{"formula": "cubic MnSTe", "sg": "F-43m", "xc": "PET-OMat-S (machine-learned potential)", "aggregate compressional wave velocity VP [km/s]": 3.932, "transverse elastic wave velocity in the polycrystal [km/s]": 2.252, "ΘD (elastic) [K]": 277.4}
{"formula": "triclinic TlIn₃H₄O₄", "sg": "P1", "xc": "HSE06+D3(BJ)", "E_f [eV/atom]": -0.61}
{"formula": "tetragonal ScB₄N₅", "sg": "I-4m2", "xc": "r2SCAN meta-GGA", "density of states within about 0.2 eV of the Fermi energy [states/eV per atom]": 0.091}
{"formula": "cubic LiAgS", "sg": "F-43m", "xc": "r2SCAN meta-GGA", "remark": "without LO-TO splitting", "highest phonon wavenumber at q = 0 (without LO–TO splitting) [cm⁻¹]": 247}
{"formula": "Hf4AsC2S", "sg": "P-6m2", "case": "on the lattice of Hf4AuC2S", "xc": "BEEF-vdW", "density of states within about 0.2 eV of the Fermi energy [states/eV per atom]": 0.303}
{"formula": "cubic CdRh₂In", "sg": "Fm-3m", "xc": "mBEEF", "E_f [eV/atom]": -0.31}
{"formula": "orthorhombic Al₂GaBAs₄", "sg": "Pmm2", "xc": "HSE06 hybrid DFT", "volume per atom [Å3/atom]": 20.4}
{"formula": "Ca2SeF2", "sg": "I4/mmm", "xc": "vdW-DF-cx", "volume per atom [Å3/atom]": 17.2}
{"formula": "ScCo2Sn", "sg": "Fm-3m", "case": "at 15 GPa", "xc": "optB88-vdW+SOC", "net magnetic moment μ [μB per atom]": 0.25, "experiment": "ScCo2Sn (Fm-3m) at ambient pressure: saturation moment per atom = 0.255 μB (at 4.2 or 5 K)"}
{"formula": "tetragonal Co₂HfSi₂", "sg": "I4/mmm", "case": "+3% biaxial (100) strain at constant perpendicular cell length", "xc": "PET-MAD-S 1.6 (machine-learned potential)", "E(ε) − E(0) [meV/atom]": 28.87, "mean in-plane normal stress in the tension-positive convention [GPa]": 11.04}
{"formula": "tetragonal Ta₇Pt", "sg": "I4/mmm", "case": "[100] axis strained uniaxially by -1%", "xc": "HSE06 hybrid DFT", "remark": "without LO-TO splitting", "highest phonon wavenumber at q = 0 (without LO–TO splitting) [cm⁻¹]": 196}
{"formula": "cubic HfNiCuIn", "sg": "F-43m", "xc": "HSE06 hybrid DFT", "density of states within about 0.2 eV of the Fermi energy [states/eV per atom]": 0.289, "Fermi-surface average of vF [10⁵ m/s]": 5.835}
{"formula": "rhombohedral Ca₂LaNbO₆", "sg": "R3", "case": "at 4 GPa", "xc": "optB88-vdW", "volume per atom [Å3/atom]": 14.1}
{"formula": "tetragonal AsTe", "sg": "I4/mmm", "xc": "rVV10", "lowest optical-branch frequency at the BZ center (negative for an imaginary mode) [cm⁻¹]": 57.84}
{"formula": "MgBi2O6", "sg": "P-31m", "xc": "rev-vdW-DF2", "bulk modulus B0 [GPa]": 103}
{"formula": "monoclinic Ca₄Mg₂Te₅S", "sg": "C2/m", "xc": "r2SCAN meta-GGA", "average distance between S and its 6 nearest neighbours [angstrom]": 2.928, "average distance between Te and its 6 nearest neighbours [angstrom]": 3.107}